## pristine C54 TiSi<sub>2</sub>(001), O atom (bonded to Si and Ti of the surface) of reacted Co(CO)3(NO) (split into C3CoO3 (on Si and Ti), N (on Si and Ti) and O (on Si and Ti)), adsorbed at a surface density of 0.64 × 10¹⁴ per cm²
r2SCAN+rVV10 results
remark: the thin slab distorts; the surface is metastable, as it has a lower form; other products may be lower
bond length O-Si (to the surface): 1.67 Å
bond length O-Ti (to the surface): 1.86 Å
height above the adsorbate-free surface's top heavy atom: 1.3 Å

## α-cristobalite SiO2(101) with 4.9 single silanols per nm², surface O atom (bonded to Si, and to V of the adsorbate; 0.3 Å below the adsorbate-free surface's top heavy atom) beside the adsorbed product of the step O-H* + V(NMe2)4 → O-V(NMe2)3* + HNMe2, coverage 0.61 per nm²
r2SCAN+rVV10 results
remark: the product may have lower forms
bond length O-Si: 1.59 Å
bond length O-V (to the adsorbate): 1.83 Å